Calculated properties

The Al_Si–Mg_Si pair in 4H-carborundum [P6_3mc] (lowest formation energy configuration for each q) was studied in DD-r2SCAN (remark: the pair may not be bound; not checked against measurements), where its trace of the relaxation volume tensor for q = -2, EF at the VBM equals 11.6 Å^3, its defect relaxation volume in charge state -2 at EF = E_CBM equals 10.6 Å^3, its linear strain dependence of the formation energy under in-plane biaxial tension on (001), defect charge -2, Fermi level pinned at the valence band edge equals -264 meV/%, its strain derivative of the defect formation energy for uniaxial stress along [100] (tensile strain positive), charge state -2, EF at the VBM, minimum over defect orientations equals -130 meV/% and its maximum strain derivative of the defect formation energy over orientations, uniaxial tension along [100], charge state -2, Fermi level at the VBM equals -93 meV/%.